According to HSE06, the (010) surface of Ti4Ir3 (P-1) (11.5 Å film) has a calculated bandgap energy of 0.00 eV.
According to PBEsol+DMFT, orthorhombic Ru2Rh2Co (Immm) has a calculated bandgap energy of 0.00 eV.
According to HSE06, the (11-20) surface of CsPbTlCl6 (P312) (7.2 Å film) has a calculated bandgap energy of 3.63 eV.
At the HISS level, a (10-10)-oriented trigonal Mn2Fe3Al4 surface (P-3m1) (slab thickness = 3.5 Å) shows a calculated bandgap energy of 0.00 eV.
According to HSE06, trigonal Hf3TiBi2P2 (P3m1) has a calculated bandgap energy of 0.00 eV.
According to LDA, monoclinic Cd3Zn2HgO6 (C2/m) has a calculated bandgap energy of 0.00 eV.
According to HSE06+D3(BJ), monoclinic Te (tellurium) (C2) has a calculated bandgap energy of 0.41 eV. In experiments on Te (helical chains), the band gap is 0.33 eV.
According to LDA, monoclinic Hf2ZrSnS8 (C2/m) has a calculated bandgap energy of 0.52 eV.